{"compound": "hexagonal Zr5Sn3N", "space_group": "P63/mcm", "system": "neutral point defect V(Zr) (8-fold site), 36-atom supercell", "method": "r2SCAN+SOC", "density of states within about 0.4 eV of the Fermi energy [states/eV per atom]": 0.545}
{"compound": "zinc-blende boron phosphide", "space_group": "F-43m", "method": "r²SCAN", "calculated largest gap near E_F [eV]": 1.437, "calculated energy separation between the highest filled and lowest empty states [eV]": 1.437, "experimental value": "band gap = 2.1 eV"}
{"compound": "orthorhombic HfZr3Bi4", "space_group": "Pmmn", "system": "point defect Sn(Bi) (site 1 of 3), sublattice concentration 1/16", "method": "r²SCAN", "density of states within about 0.4 eV of the Fermi energy [states/eV per atom]": 0.546}
{"compound": "orthorhombic UWB4", "space_group": "Cmmm", "system": "point defect Sr(U), sublattice concentration 1/4", "method": "LDA", "remark": "doubtful", "total magnetization of the cell [μ_B]": 1.508}
{"compound": "AlInV2O8", "space_group": "C2/m", "method": "PBEsol", "K_0 [GPa]": 97}
{"compound": "rhombohedral CdZn4Se2Te3", "space_group": "R3m", "method": "HSE06", "formation energy from the elements [eV atom⁻¹]": -0.67}
{"compound": "Fe5Ir4", "space_group": "I4/mmm", "system": "(110) surface, 11.0 Å film", "method": "PBEsol", "magnetic moment per atom [Bohr magnetons per atom]": 1.27}
{"compound": "monoclinic Pb4SnSe5", "space_group": "C2/m", "system": "(1 0 0) facet, 18.6 Å thick layer", "method": "MACE-MPA-0 (machine-learned potential)", "surface energy γ [J/m²]": 0.27}
{"compound": "orthorhombic W2MoVO8", "space_group": "Cmm2", "system": "(0 1 0) facet, 10.2 Å thick layer", "method": "LDA", "remark": "doubtful: it includes the strain energy of another functional's geometry", "surface energy γ [J/m²]": 1.93}
{"compound": "Bi3SbO6", "space_group": "Pc", "method": "PBEsol", "formation energy from the elements [eV atom⁻¹]": -1.31}
{"compound": "tetragonal Ca2InBi5", "space_group": "I4/mmm", "system": "neutral point defect In(i), 32-atom supercell", "method": "HSE06", "density of states within about 0.4 eV of the Fermi energy [states/eV per atom]": 0.418}
{"compound": "rhombohedral RhPd3Te6", "space_group": "R3", "system": "point defect Se(Te) (site 2 of 2), sublattice concentration 1/18", "method": "PET-OMat-S (machine-learned potential)", "remark": "doubtful: it relaxed to a cell whose proportions differ from the given one's by over 8%", "substitution energy [eV]": 0.13}
{"compound": "trigonal SrNiTeO6", "space_group": "P312", "method": "optB86b-vdW", "calculated largest gap near E_F [eV]": 1.228, "calculated energy separation between the highest filled and lowest empty states [eV]": 1.228}
{"compound": "monoclinic Fe3PtNi8", "space_group": "P2/m", "method": "r²SCAN", "density of states within about 0.4 eV of the Fermi energy [states/eV per atom]": 0.630, "spin polarization near the Fermi level [%]": -56.78, "maximum atom-resolved spin moment [μ_B]": 3.192}
{"compound": "Nb6Cu7", "space_group": "R-3m", "system": "(10-11) surface, 12.6 Å film", "method": "r²SCAN", "work function φ [eV]": 3.93}
{"compound": "trigonal SrZnBiH", "space_group": "P3m1", "system": "(11-20) facet, 13.5 Å thick layer", "method": "LDA", "remark": "doubtful: it includes the strain energy of another functional's geometry", "surface energy γ [J/m²]": 0.71}